Task: estimate the r²SCAN with spin–orbit coupling + Boltzmann transport with a constant mean free path result for spinel CuRh2S4 in Fd-3m (r2SCAN structure) (remark: not checked against measurements).
Answer: [ρ(B) − ρ(0)]/ρ(0) (orbital, B ⊥ J, mean of three axes, Bλ = 100 T nm) 2.2 %, [ρ(B) − ρ(0)]/ρ(0) (orbital, B ⊥ J, mean of three axes, Bλ = 1000 T nm) 70 %, ordinary (orbital) longitudinal magnetoresistance averaged over three axes at a field–mean-free-path product of 100 T nm 0.81 % and ordinary (orbital) longitudinal magnetoresistance averaged over three axes at a field–mean-free-path product of 1000 T nm 18 %

Task: estimate the LAK on r²SCAN geometries result for an O atom (bonded to 2 In and 1 Ga; 2.66 Å from the defect) at interstitial H (charge -1; as a hydroxyl; nearest metals Ga at 2.4 Å, In at 2.5 Å, Zn at 2.7 Å, In at 2.9 Å and In at 3.0 Å) in amorphous InGaZnO4 of low density (4.75 g/cm³) (remark: such values missed their lab check; a learned potential made the glass; metals trap two of the electrons, and in HSE06 such forms are almost never as stable as charge +1).
Answer: ¹⁷O quadrupole coupling constant (C_Q) 4.86 MHz

Task: estimate the r²SCAN-D4/SMD//B3LYP-D4 result for the aqueous-phase reaction of HF$_2$⁻ with GeH$_2$F-GeH$_3$ (Ge cluster model) that breaks the Ge-Ge bond (3 further explicit waters, etchant at 1 mol/L, associative path) (remark: this method missed its lab check; ωB97M-V's barriers for Ge and SiGe are far above those from measured etch rates).
Answer: activation free energy at 25 °C (largest rise from the reactants or any earlier minimum) 124.4 kJ/mol and per-bond log10 TST rate (rate in s⁻¹) for 1 M etchant at T = 25 °C -9.0

Task: estimate the PBE0-D3(BJ)//ωB97X-D3(BJ) result for gaseous Rh(CO)⁺ (triplet, cation of: carbonylrhodium) (remark: the singlet is spin-contaminated, so the true gap is probably about twice this).
Answer: relative electronic energy of the singlet (triplet = 0) 0.27 eV

Q: What does r²SCAN+rVV10 give for the GaN(0001) surface precovered with 3/4 ML OH and 1/4 ML H$_2$O atop Ga, with 1.9 HCl per nm² then adsorbed (1.05 nm² cell) (remark: a rebuilt layer, which a real surface needn't reach; the polar slab has an unscreened field; the starting surface has a lower form)?
A: The average Bader charge before modification on lifted surface Ga bonded to 1 added Cl is 1.74 e and the mean Bader charge after the modification, lifted surface Ga bonded to 1 Cl of the added atoms is 1.96 e.

Task: estimate the r²SCAN-D4//PBE0-D3(BJ) result for the gas-phase reaction SbH2(NH2) → SbH + NH3 (remark: not checked against measurements).
Answer: reaction enthalpy change, ΔH$_{rxn}$ (298 K) 64.6 kJ/mol

Task: estimate the PBEsol on HSE06 geometries result for interstitial C (charge -1; spin moment 1 μB; 0.4 Å into the amorphous SiO2 from the interface at the C face (000-1) of 4H-SiC; nearest its centre are C at 0.0 Å, O at 1.4 Å and C at 1.4 Å) in a stack of model 3 of SiO$_2$ on polar 4H-SiC surfaces (remark: atoms' shifts narrowly missed their lab check; one small model of the interface; a lower structure may be missing).
Answer: average initial-state C 1s BE shift due to the defect for 2 atoms 3.1 Å from its center -0.46 eV

Q: What does PBEsol ΔSCF on r²SCAN+rVV10 geometries give for a Ga atom (in C4H10Ga; bonded to 2 C, and to O of the surface) of reacted GaEt3 (split into C4H10Ga (on O) and C2H5 (on Si)) on dehydrated a-SiO$_2$ (strained, exposed Si sites, 1.4 free OH nm⁻²) (coverage 0.69 per nm²) (remark: its lab check passed, but had no case like this; one small patch, and a learned potential made the glass; the surface is metastable, as it has a lower form; its calibration, in a metal, may not carry over; other products may be lower)?
A: The Ga 2p3/2 core ionization energy (relative to the vacuum level of the surface with no adsorbate, calibrated using one experimental peak) is 1123.11 eV.

Task: estimate the rev-vdW-DF2//r²SCAN+rVV10 result for the reaction [C5H7O2]* + Ru(dmpd)2 → dmpd* + [C5H7O2]Ru(dmpd) (Ru(dmpd)2 = bis(2,4-dimethylpentadienyl)ruthenium) at a full inhibitor layer of acetylacetone (enol) (bound by Hacac + NH2* → C5H7O2* + NH3; 3.4 per nm²) on amorphous Si$_3$N$_4$ surface with 4.3 NH$_2$ nm⁻² and 4.3 NH nm⁻² (1.16 nm² cell) (remark: not checked against measurements; from a constrained structure, not a true saddle; its edge-sharing tetrahedra may be unusually reactive; one patch of a glass that a learned potential made; the slab has a lower form).
Answer: apparent barrier (transition state vs. separated reactants) 7.21 eV and activation energy E$_a$ referenced to the adsorbed state 7.83 eV

Q: What does transition-state theory on ωB97M(2)//PBE0-D3(BJ) give for the gas-phase reaction ZnH(iBu) → ZnH2 + Me2C=CH2 (remark: not checked against measurements)?
A: The log10 of the HPL rate constant k∞ in s⁻¹ at 200 °C is -6.0, the log10 of the HPL rate constant k∞ in s⁻¹ at 300 °C is -2.6 and the log10 of the HPL rate constant k∞ in s⁻¹ at 400 °C is -0.2.

Q: What does DFT (r2SCAN) give for an N atom (bonded to 1 Hf at 2.20 Å and 5 Ta at 2.25 to 2.40 Å; in the electrode's outer plane) in a stack of monoclinic HfO$_2$(001) sandwiched between TaN(001) electrodes (remark: one small model of the interface; the stack has a lower, rebuilt form)?
A: The Bader partial charge q of nitrogen (ground state) is -1.80 e.

Q: What does rev-vdW-DF2//r²SCAN+rVV10 give for the reaction RuO4 → RuO3* + O* at a full inhibitor layer of diethyl sulfide (bound by Et2S → C4H9S* + ½ H2; 2.7 per nm²), less one molecule per cell, on bare Cu(111) (1.48 nm² cell) (remark: not checked against measurements; its electronic state is in doubt)?
A: The apparent barrier (transition state vs. separated reactants) is -2.13 eV, the activation energy E$_a$ referenced to the adsorbed state is 0.81 eV and the increase in TS energy caused by the inhibitor, relative to the uninhibited surface, each at its best site is -0.34 eV.